Computed values

According to r2SCAN+rVV10, MoW2NbSe8 (space group P3m1, trigonal) has a stiffness matrix element C33 of 49.94 GPa, a stiffness matrix element C44 of 14.18 GPa and a Poisson's ratio (Voigt–Reuss–Hill average) of 0.229.
At the DD-r2SCANH level, AlHfTaO6 (space group P42nm) (on the lattice of AlGeTaO6) shows a calculated bandgap energy of 5.25 eV.
At the r²SCAN level, Pd3MgNb6 (space group Amm2, orthorhombic) shows a density ρ of 8.754 g/cm3, an average nearest-neighbor distance of 2.753 Å, a cell parameter a of 4.676 Å, a lattice constant b of 4.679 Å, a lattice parameter c of 15.62 Å and an average Mg-site bond length (14 nearest neighbors) of 3.007 Å.
At the GGA-PBEsol level, Mg2CrN3 (space group C2/c) (remark: without LO-TO splitting) shows a highest Γ-point phonon frequency of 780 cm-1.
According to MS1, MnScCsCl6 (space group P312, trigonal) (remark: doubtful: it includes the strain energy of another functional's geometry) has an E_form of -1.98 eV per atom.
At the PBEsol+DMFT level, Ga2Ti (space group Cmmm, orthorhombic) (under uniaxial strain of -1.2% in the [010] direction) shows a largest long-lived d-shell local moment in the paramagnetic state of 0.099 Bohr magnetons, a largest equal-time local magnetic moment of any d shell of 1.634 Bohr magnetons and a quasiparticle mass enhancement 1/Z of 1.141.
At the AK13 level, Rb2Al2Se3S (space group P1) (at 2 GPa) shows a calculated lowest direct bandgap of 4.951 eV.
At the HSE level, Mo15W (space group Pm-3m, cubic) shows a bulk modulus K of 295 GPa.
According to MN12-L, CsCdCoH6 (space group P312) (at 12 GPa) has a mh* (harmonic average over directions) of 1.557 mₑ.
According to PET-OMAD-S (machine-learned potential), Ge3Si6C (space group R3m, rhombohedral) has a lowest optical phonon frequency at Γ (imaginary shown as negative) of 56.23 cm-1.
At the r²SCAN level, Cd6S2Se3Te (space group Pm, monoclinic) (under uniaxial strain of -0.8% in the [001] direction) shows a cell volume per atom of 28.6 Å^3/atom.
According to GGA-PBEsol, SnCa6Sr6Si5 (space group P-6, hexagonal) ((0001)-plane biaxial strain: +1.5%, cell clamped out of plane) has a strain energy of 3.441 meV per atom and a mean biaxial stress (tension positive) of 1.252 GPa.
According to RS-DDH, Mo2TiHfO10 (space group P-1, triclinic) (under uniaxial strain of +2.4% in the [001] direction) has a calculated lowest direct bandgap of 4.269 eV.
According to r²SCAN, Au3Mo (space group Pmmn, orthorhombic) has a N(E) within ~0.2 eV of EF of 0.905 states/eV per atom, a spin polarization P close to the Fermi level of 41.34 % and a largest single-site spin moment (m_max) of 1.531 Bohr magnetons.
According to HSE, MoY3O6 (space group R-3, rhombohedral) ((10-10)-plane biaxial strain: +3%, cell clamped out of plane) (remark: doubtful: a missing or small moment may come from starting with too little spin, or none) has a calculated bandgap energy of 1.22 eV.
According to GGA-PBEsol, AgCo7 (space group P-6m2, hexagonal) (uniaxially strained by +2.4% along [11-20], zero transverse strain) (remark: doubtful) has a strain energy of 5.634 meV per atom.